Computed values

| compound | space group | case | functional | remark | result |
|---|---|---|---|---|---|
| monoclinic HfO₂ | - | cobalt at the hafnium position, μ_tot(q = +2) = 3 μB, μ_tot(q = +1) = 2 μB, q = +1 in a metastable atomic configuration | DFT-HSE06 | the same atoms are lower as another defect; the spin is unsure; from an extrapolated curve; such values missed their lab check | structural relaxation energy of the q = +2 state from the atomic positions of the q = +1 state 0.93 eV; SHR in charge state +2, from the geometry of charge state +1 31 |
| wurtzite GaN | - | germanium at the nitrogen position, μ_tot(q = +5) = 0 μB, μ_tot(q = +4) = 1 μB, q = +4 in a metastable atomic configuration | DFT-HSE06 | it has rearranged away from the named sites; the same atoms are lower as another defect; one charge is never the lowest (negative U); an unsure charge correction; from an extrapolated curve; such values missed their lab check | structural relaxation energy of the q = +4 state from the atomic positions of the q = +5 state 1.53 eV; SHR in charge state +4, from the geometry of charge state +5 49 |
| diamond (C) | - | substitutional aluminum, N↑ − N↓ equivalent to 2 μB at q = +1 and 1 μB at q = 0 | DD-r²SCAN | such values missed their lab check | structural relaxation energy of the q = +1 state from the atomic positions of the q = 0 state 0.17 eV; SHR in charge state +1, from the geometry of charge state 0 2.0; energy of the effective phonon mode at charge +1, 1D configuration coordinate for the +1/0 transition 88 meV; structural relaxation energy of the q = 0 state from the atomic positions of the q = +1 state 0.23 eV; SHR in charge state 0, from the geometry of charge state +1 2.0; energy of the effective phonon mode at charge 0, 1D configuration coordinate for the +1/0 transition 113 meV |
| β-Si₃N₄ | - | niobium at the silicon position, N↑ − N↓ equivalent to 1 μB at q = -2 and 0 μB at q = -3 | DFT-HSE06 | one charge is never the lowest (negative U); such values missed their lab check | structural relaxation energy of the q = -2 state from the atomic positions of the q = -3 state 1.95 eV; structural relaxation energy of the q = -3 state from the atomic positions of the q = -2 state 0.95 eV |
| Ga1 In1 O4 Zn1 | P2/m | lithium at the zinc position adjacent to the indium vacancy, cations ordered, In site, first shell of 6 O with mean distance 2.19 Å, m_tot = 2 μB at q = 0 and 1 μB at q = -1 | DFT-HSE06 | the same atoms are lower as another defect; from an extrapolated curve; such values missed their lab check | structural relaxation energy of the q = 0 state from the atomic positions of the q = -1 state 1.01 eV; SHR in charge state 0, from the geometry of charge state -1 32 |
| c-Si | - | single vacancy adjacent to an interstitial oxygen atom, N↑ − N↓ equivalent to 1 μB at q = +1 and 0 μB at q = 0 | DFT-r2SCAN | a lower electronic state was found; one charge would lose its carrier to a band; from an extrapolated curve; such values missed their lab check | structural relaxation energy of the q = +1 state from the atomic positions of the q = 0 state 0.37 eV; SHR in charge state +1, from the geometry of charge state 0 24 |
| alpha-Al₂O₃ | - | interstitial ruthenium atom, N↑ − N↓ equivalent to 2 μB at q = 0 and 1 μB at q = -1 | DD-r²SCAN | the spin is unsure; a lower electronic state was found; one charge is never the lowest (negative U); such values missed their lab check | structural relaxation energy of the q = 0 state from the atomic positions of the q = -1 state 2.64 eV |
| α-quartz SiO₂ | - | aluminum at the silicon position, N↑ − N↓ equivalent to 2 μB at q = +1 and 1 μB at q = 0 | HISS | from an extrapolated curve; such values missed their lab check | structural relaxation energy of the q = +1 state from the atomic positions of the q = 0 state 1.31 eV; SHR in charge state +1, from the geometry of charge state 0 26 |